Task: estimate the BEEF-vdW result for HfPtPdAu (I-4m2).
Answer: density of states within about 0.2 eV of the Fermi level 0.315 states/eV per atom, mean Fermi velocity 6.218 10⁵ m/s, shear modulus (Hill average) 71.18 GPa, Young's modulus (Hill average) 187.9 GPa, elastic constant C11 228.2 GPa and elastic constant C12 147.2 GPa

Task: estimate the PBEsol result for Ti3Rh (Pm-3m, #221).
Answer: density of states within about 0.2 eV of the Fermi level 1.789 states/eV per atom and mean Fermi velocity 2.570 10⁵ m/s

Q: What does TM give for Rh2CuGa (Fm-3m, #225)?
A: The density of states within about 0.2 eV of the Fermi level is 0.963 states/eV per atom and the mean Fermi velocity is 3.579 10⁵ m/s.

Q: What does MS1 give for CoZnSb (F-43m, #216)?
A: The density of states within about 0.2 eV of the Fermi level is 0.660 states/eV per atom and the mean Fermi velocity is 5.966 10⁵ m/s.

Task: estimate the OFR2 result for VMo (Cmmm, #65).
Answer: density of states within about 0.2 eV of the Fermi level 0.890 states/eV per atom, mean Fermi velocity 5.059 10⁵ m/s, Drude plasma energy (mean over directions) 7.313 eV and resistivity times mean free path, ρλ (mean over directions) 5.980 10⁻¹⁶ Ω m²

Q: What does optB86b-vdW give for CaInGe (C2/m, #12) (on the lattice of SrInGe)?
A: The density of states within about 0.2 eV of the Fermi level is 0.310 states/eV per atom.

Q: What does r2SCAN give for dizirconium carbide (P-31m, #162)?
A: The density of states within about 0.2 eV of the Fermi level is 0.958 states/eV per atom.

Task: estimate the HSE06 result for Mn2AlPb (I4mm) (on the lattice of Mn2AlGe).
Answer: density of states within about 0.2 eV of the Fermi level 0.252 states/eV per atom and mean Fermi velocity 3.772 10⁵ m/s

Q: What does HSE06 give for ordered Nb0.5Ta0.5B (Pmc2_1, #26)?
A: The density of states within about 0.2 eV of the Fermi level is 0.164 states/eV per atom.

Q: What does TPSS give for YTi2Al4 (I4/mmm, #139)?
A: The density of states within about 0.2 eV of the Fermi level is 1.007 states/eV per atom.

Q: What does vdW-DF2 give for Ta4Au (I4/m, #87)?
A: The density of states within about 0.2 eV of the Fermi level is 0.846 states/eV per atom.

Task: estimate the PBEsol result for Nb2Pd3 (Immm, #71).
Answer: density of states within about 0.2 eV of the Fermi level 0.705 states/eV per atom

Q: What does HSE06 give for Pt5InAs (P4/mmm, #123)?
A: The density of states within about 0.2 eV of the Fermi level is 0.102 states/eV per atom.

Q: What does TM give for AuPbAs (P3m1)?
A: The density of states within about 0.2 eV of the Fermi level is 0.208 states/eV per atom.

Q: What does PBEsol give for CoNi3 (R-3m, #166) (+0.8% biaxial strain in the (0001) plane)?
A: The density of states within about 0.2 eV of the Fermi level is 1.251 states/eV per atom, the mean Fermi velocity is 2.907 10⁵ m/s, the spin polarisation near the Fermi level is -73.38 %, the largest spin moment on one atom is 1.719 μB, the energy relative to the unstrained cell is 2.138 meV/atom and the mean in-plane stress, positive in tension is 3.942 GPa.
Experimentally, unstrained CoNi3 (Fm-3m) has an ordered moment of 1.9 μB (for Co, neutron diffraction).

Q: What does PBEsol give for Sn4Si3C (P3m1, #156)?
A: The density of states within about 0.2 eV of the Fermi level is 0.148 states/eV per atom.

Task: estimate the rev-vdW-DF2 result for Sr2Pt2In (Immm).
Answer: density of states within about 0.2 eV of the Fermi level 0.568 states/eV per atom

Task: estimate the r2SCAN result for TiFeNiAl (F-43m, #216).
Answer: density of states within about 0.2 eV of the Fermi level 0.348 states/eV per atom, mean Fermi velocity 3.823 10⁵ m/s, spin polarisation near the Fermi level 92.01 % and largest spin moment on one atom 1.178 μB

Task: estimate the AM05 result for ScLaZnIn (F-43m, #216).
Answer: density of states within about 0.2 eV of the Fermi level 0.897 states/eV per atom and mean Fermi velocity 2.728 10⁵ m/s

Q: What does HSE06 give for SrGaP (P4/nmm, #129) (on the lattice of SrSnP)?
A: The density of states within about 0.2 eV of the Fermi level is 0.143 states/eV per atom.

Q: What does HSE06 give for MgSn2 (C2/m, #12) (remark: doubtful: the k-mesh, or the interpolation on it, may be too coarse)?
A: The density of states within about 0.2 eV of the Fermi level is 0.412 states/eV per atom and the mean Fermi velocity is 12.39 10⁵ m/s.

Q: What does rev-vdW-DF2 give for Hf2SnSe4Te2 (P3m1, #156)?
A: The density of states within about 0.2 eV of the Fermi level is 0.220 states/eV per atom.

Task: estimate the HSE06+D3(BJ) result for vanadium disulfide (P6_3mc, #186) (remark: not the ground state; doubtful).
Answer: density of states within about 0.2 eV of the Fermi level 0.515 states/eV per atom

Task: estimate the LDA result for SrSn5 (P6/mmm) (remark: doubtful).
Answer: density of states within about 0.2 eV of the Fermi level 0.436 states/eV per atom

Task: estimate the LDA result for Ba2P (I4/mmm).
Answer: density of states within about 0.2 eV of the Fermi level 0.524 states/eV per atom

Q: What does MS-PBEl give for Sc2TaZn6 (P6/mmm, #191)?
A: The density of states within about 0.2 eV of the Fermi level is 0.499 states/eV per atom.

Task: estimate the LDA result for YPtGe (P6_3mc, #186).
Answer: density of states within about 0.2 eV of the Fermi level 0.567 states/eV per atom

Task: estimate the WC result for Ti2NiAg (P4/mmm).
Answer: density of states within about 0.2 eV of the Fermi level 1.242 states/eV per atom and mean Fermi velocity 2.802 10⁵ m/s

Task: estimate the vdW-DF3-opt2 result for Co3NiSi4 (R3, #146).
Answer: density of states within about 0.2 eV of the Fermi level 0.385 states/eV per atom

Q: What does rVV10 give for Ir3PtCu4 (P4/mmm, #123) (on the lattice of Ir3PtAl4)?
A: The density of states within about 0.2 eV of the Fermi level is 1.649 states/eV per atom.

Task: estimate the PBEsol result for CoMn7 (Fm-3m).
Answer: density of states within about 0.2 eV of the Fermi level 1.319 states/eV per atom, spin polarisation near the Fermi level 2.30 %, shear modulus (Hill average) 165.3 GPa, Young's modulus (Hill average) 409.1 GPa, elastic constant C11 395.4 GPa and elastic constant C12 191.5 GPa

Q: What does MGGAC give for B19 VPt (+1.6% uniaxial strain along [010])?
A: The density of states within about 0.2 eV of the Fermi level is 1.034 states/eV per atom and the mean Fermi velocity is 3.159 10⁵ m/s.